{"formula": "(110)-oriented Fe3Pd surface", "sg": "Fm-3m", "xc": "RPBE", "O adsorption energy (RPBE) [eV]": -0.628}
{"formula": "(111)-oriented Al6MoZr surface", "sg": "P4/mmm", "xc": "r2SCAN+rVV10", "vacuum work function [eV]": 4.2}
{"formula": "(001)-oriented monoclinic indium tantalate surface", "xc": "r2SCAN+rVV10", "semilocal IP [eV]": 7.61, "semi-local DFT electron affinity (EA) [eV]": 3.32}
{"formula": "Cl5PrRb2", "sg": "Pnma", "xc": "hybrid DFT (HSE06)", "remark": "4f levels left out", "calculated electronic band gap [eV]": 6.2}